Calculated properties

We ran ωB97M-V//ωB97X-D3(BJ) on the product complex in the MoO(SiHCl2)F3 + HF silylation channel of the gas-phase MoOF4 + SiH2Cl2 reaction (calculated as a singlet) (remark: not checked against measurements) and found that its 298 K enthalpy referenced to the isolated reactants is 62.4 kJ/mol. When a threefold-coordinated Ga atom with one dangling bond and three As neighbours, near the interface between HfO2 and GaAs(110) (1.0 Å into the GaAs from interface 1, the upper (110) face of GaAs against HfO2, total charge +1, reaction: Ga-H → bare Ga + H in a nearby bond) is calculated with HISS (remark: one path at one site in one model; the bonds that change differ from those named; not checked against measurements), the energy of the transition state relative to the neutral passivated site alone and a hole at the valence-band edge of GaAs is 1.22 eV and the ΔEFS vs. neutral passivated site and a hole at the GaAs valence band maximum is 0.94 eV. When a Si atom (in Cl5Si2; bonded to 2 Cl and Si, and to N of the surface) of the adsorbed product of the step N-H* + Si2Cl6 → N-Si(SiCl3)Cl2* + HCl (SiCl3 = trichlorosilyl) on α-cristobalite SiO2(101) with 4.9 NH2 per nm² (coverage 0.61 per nm²) is calculated with r2SCAN+rVV10 (remark: one of several forms of this termination; the surface is metastable, as it has a lower form; the product may have lower forms), the min. Si-Cl bond distance is 2.04 Å, the largest bonded Si–Cl distance is 2.05 Å, the Si-Si bond distance is 2.35 Å, the Si–N bond length to the surface is 1.69 Å and the z − z(top heavy atom of the adsorbate-free surface) is 1.4 Å. We ran PBE0-D3(BJ) on r2SCAN+rVV10 geometries on the reaction Si-N + H2S → Si-SH + H-N of one molecule with one Si-N bond in glassy Si2N2O (one typical 1.73 Å Si–N bond, bonded neighbours: 1 O and 3 N for the target Si, 3 Si for the outgoing N, whose back-bonds lie at 108° and 111° to the bond) (remark: a learned potential made the glass) and found that its calculated band gap Eg at Γ of the pristine host (no molecule present) is 5.91 eV and its calculated zone-center band gap of the supercell with the intact molecule next to the reaction site is 5.70 eV. We ran r2SCAN meta-GGA on an O atom (bonded to 1 In, 1 Ga and 2 Zn at 1.95 to 2.13 Å) in amorphous InGaZnO_x (In/Ga/Zn molar ratio 1/3/2) (undefected host, quenched structure no. 8) (remark: such values missed their lab check; a learned potential made the glass) and found that its C_Q(¹⁷O) is 2.61 MHz and its ηQ is 0.86. We ran LAK on r2SCAN geometries on an In atom (bonded to 5 O; to 6 O without the defect; 2.37 Å from the defect) at an O vacancy holding one H (charge +1; as H on metal; the missing O was bonded to 2 In and 2 Zn; nearest metals Zn at 1.9 Å, Zn at 2.2 Å, In at 2.4 Å, In at 2.4 Å and Zn at 3.1 Å) in a-InZnO (In:Zn = 1:3) (remark: such values missed their lab check, which had only other elements; a learned potential made the glass) and found that its ¹¹⁵In nuclear quadrupole coupling constant (C_Q) is -307 MHz. When the aqueous cleavage of the Si-O bond of Si(OH)2-O in the ring Si(OH)2O(SiH2O)3 (a cluster model of SiO2) by HF with HCl (3 more waters included explicitly, 1 mol dm⁻³ etchant with its components already associated, proceeds associatively) is calculated with LC-ωPBE-D3(BJ)/SMD//B3LYP-D4 (remark: this method missed its lab check), the G(product complex) − G(separated reactants) at 25 °C is 12.7 kJ/mol. We ran r2SCAN-D4/SMD//B3LYP-D4 on the aqueous oxidation of the Si-H bond of Si(CH3)3-H (a cluster model of hydrogen-rich SiC or SiCO) by HO2⁻ (3 extra explicit H2O, [etchant] = 1 M, multistep oxidation pathway) (remark: this method missed its lab check) and found that its free energy of the pre-reaction complex with respect to the isolated reactants at 25 °C is 18.7 kJ/mol, its free energy of TS1 (Si–O formation with H transfer) relative to the isolated reactants at 25 °C is 101.1 kJ/mol, its Gibbs free energy of the first intermediate (adduct) relative to the separated reactants at 25 °C is 90.6 kJ/mol, its relative free energy of TS2 at 25 °C (Si-H cleavage, separated reactants taken as zero) is 94.6 kJ/mol, its Gibbs free energy change at 25 °C from the separated reactants to the second intermediate, with the bond broken and a new group bonded to the central atom is 26.8 kJ/mol and its relative free energy of the third TS with respect to the separated reactants, H-O forms and O-O breaks, 25 °C is 72.0 kJ/mol. We ran harmonic transition-state theory on rev-vdW-DF2 on the dissociation of MoF6* into MoF5* and F* on the Si-terminated (112) surface of tetragonal MoSi2 precovered with 14.5 F atoms/nm² (surface cell area 1.24 nm²) (remark: this method missed its lab check on clean surfaces' barriers; the layer has a lower arrangement that the search missed; the surface itself rearranges; counts from the reactant's rearranged layer; the top may be too high, as its layer is in a higher form than the reactant's; may include a further rebuilding of the surface; any barrier to entering the layer is left out; no saddle was found on the path) and found that its log10(reaction probability per collision from the gas) at 300 °C, site blocking by the layer ignored is -0.5. We ran LAK on r2SCAN geometries on a Ga atom (bonded to 4 O; 3.82 Å from the defect) at an O vacancy holding one H (charge -1; as H on metal; the missing O was bonded to 2 Ga and 1 Zn; nearest metals Ga at 1.5 Å, Ga at 1.5 Å, Zn at 2.1 Å, Zn at 3.5 Å and Zn at 3.6 Å) in amorphous InGaZnO_x (In/Ga/Zn molar ratio 1/4/1) (remark: such values missed their lab check; a learned potential made the glass; metals trap two of the electrons, and in HSE06 such forms are almost never as stable as charge +1) and found that its ⁷¹Ga QCC (C_Q) is 21.6 MHz. We ran RPBE on diffusion of the Al self-interstitial along the coincidence interface of RuAl(110) with Si-terminated 3C-SiC(111) (matched at 13:20 surface cells, rotated by 16.1°, SiC strained by 0.8% and -1.3%) (remark: the same calculation in r2SCAN missed its lab check; an idealized interface; the defect's lowest form includes an antisite, and might come apart) and found that its E_segr vs the same defect in bulk RuAl (<0 = bound) is -3.22 eV. We ran PBEsol on HSE06 geometries on Mn on Ga's site next to P on N's site in wurtzite GaN in P63mc (charge +2, spin 1, about C3v symmetry, nucleus: N with 1 Mn at 1.80 Å and 3 Ga at 2.02 to 2.04 Å, 1.8 Å from the atom with the most spin, mean of 3 alike) and found that its isotropic part of the nitrogen-14 hyperfine tensor is -1.72 MHz, its axial part b of the ¹⁴N hyperfine interaction (A∥ = a_iso + 2b) is -1.15 MHz, its ¹⁴N NQCC is 0.24 MHz and its integrated spin magnetization in the atom's Voronoi volume is 0.008 electrons. We ran HSE06 hybrid DFT on the Mn_In defect in ordered In0.75Al0.25As in P-43m, cubic (atomically ordered alloy) (remark: not converged with the cell's size; spin-orbit coupling matters here, and is left out; less sure for a partly filled d or f shell; this method missed its lab check) and found that its acceptor ionization energy (0/-1) is 0.10 eV and its trap depth Ec − Et (0/-1) is 0.94 eV. We ran HSE06 (relaxed in HSE06) on chlorine incorporated in place of oxygen in an amorphous oxide of In, Ga and Zn in the atomic ratio 2:1:1 (parent site O, CN = 3: Ga (1.84 Å), Zn (1.86 Å), In (2.14 Å)) (remark: a learned potential made the glass; not checked against measurements; one site in one model; includes a lasting rearrangement of the glass) and found that its Fermi level, counted upwards from the conduction band minimum, at which the ion takes two electrons and parts into a neutral O vacancy and a distant ion (charge +1) is 0.65 eV. We ran DD-PBE0 on the fluorine-on-oxygen substitutional defect in InGaZnO4 (amorphous, low density, 5.53 g/cm³) (on a threefold-coordinated O site with Ga (1.81, 1.90 Å) and In (2.14 Å) neighbors in the pristine host) (remark: a learned potential made the glass; not checked against measurements; one site in one model) and found that its Fermi level, counted upwards from the conduction band minimum, at which the ion takes two electrons and parts into a neutral O vacancy and a distant ion (charge +1) is -0.15 eV. We ran rev-vdW-DF2 on r2SCAN+rVV10 geometries on atomic oxygen (one atom) on freestanding 1L 1H-MoS2 with one vacancy in the top S sublayer (remark: barely checked against measurements) and found that its adsorption energy at the most favorable site (isolated-atom reference, positive if exothermic) is 7.29 eV, its deepest-site energy referenced to half the gas-phase O2 energy, negative if favorable is -4.22 eV and its relative stability vs an adatom on the pristine sheet at the deepest site (negative = more stable) is -3.66 eV.